Computed values

reaction Ru(Me-amd)2(CO)2* → Ru(CH3NC(CH3)NCH2)(Me-amd)(CO)2* + H* on Ru(10-15) precovered with 5.9 CO per nm², 1.69 nm² cell, Me-amd: N,N'-dimethylacetamidinate; harmonic transition-state theory on optB88-vdW//rev-vdW-DF2 (remark: the same calculation in rev-vdW-DF2 missed its lab check on clean surfaces' barriers; any barrier to entering the layer is left out; may be too fast, as any rise to the separated fragments isn't counted); log10 of the reactive uptake coefficient at 300 °C, excluding site blocking by the layer 0.0
reaction Mo((CH₃)₃CN)2Cl₂* → Mo(CH₃C(CH₂)(CH₃)N)((CH₃)₃CN)Cl₂* + H* on Mo(110) precovered with 11.4 O per nm², supercell area of 1.75 nm²; harmonic transition-state theory on r2SCAN+rVV10//rev-vdW-DF2 (remark: the same calculation in rev-vdW-DF2 missed its lab check on clean surfaces' barriers; the layer has a lower arrangement that the search missed; the barrier may be too high, as the path starts above the reactants' lowest state; the layer rearranges into a higher form than its reference, and a lower one may exist; may be too fast, as any rise to the separated fragments isn't counted); log10 of the reactive uptake coefficient at 300 °C, excluding site blocking by the layer -0.6
transfer of one chlorine atom from SiCl₄* to the surface, leaving SiCl₃*, on NiSi(111) (Ni/Si-terminated, 1.7 preadsorbed CH₂CHCH₂/nm²), supercell area of 1.16 nm²; harmonic transition-state theory on RPBE//rev-vdW-DF2 (remark: DFT didn't follow the whole path; may be too fast, as any rise to the separated fragments isn't counted); log10 of the reactive uptake coefficient at 300 °C, excluding site blocking by the layer -13.3
reaction N₂H₄* → 2 NH₂* on Ir(111) precovered with 1.9 (EtCp) per nm², supercell area of 1.61 nm²; harmonic transition-state theory on rev-vdW-DF2 (remark: this method missed its lab check on clean surfaces' barriers; any barrier to entering the layer is left out); log10 of the reactive uptake coefficient at 300 °C, excluding site blocking by the layer 0.0
the reaction MoBr4* → MoBr3* + Br* on Si-terminated Mo3Si(110) precovered with 3.7 N(CH3)2 per nm², 1.35 nm² cell; harmonic transition-state theory on optB88-vdW//rev-vdW-DF2 (remark: the same calculation in rev-vdW-DF2 missed its lab check on clean surfaces' barriers; the layer rearranges into a higher form than its reference, and a lower one may exist; the search may have missed a lower arrangement of the layer; any barrier to entering the layer is left out; may be too fast, as any rise to the separated fragments isn't counted); log10 of the reactive uptake coefficient at 300 °C, excluding site blocking by the layer 0.0
reaction SiH3Cl* → SiH2Cl* + H* on Si-terminated MnP-type RhSi(011) (axes b < a < c) precovered with 4.4 PF3 per nm², supercell area of 1.58 nm²; harmonic transition-state theory on rev-vdW-DF2 (remark: this method missed its lab check on clean surfaces' barriers; any barrier to entering the layer is left out); log10 of the reactive uptake coefficient at 300 °C, excluding site blocking by the layer -3.3
the reaction RhH(CO)4* → RhH(CO)3* + CO* on Rh(111) precovered with 7.9 O per nm², 1.01 nm² cell; harmonic transition-state theory on rev-vdW-DF2 (remark: this method missed its lab check on clean surfaces' barriers; the layer rearranges into a higher form than its reference, and a lower one may exist; the search may have missed a lower arrangement of the layer; no saddle, and the path may rise further; may be too fast, as any rise to the separated fragments isn't counted); log10 of the reactive uptake coefficient at 300 °C, excluding site blocking by the layer 0.0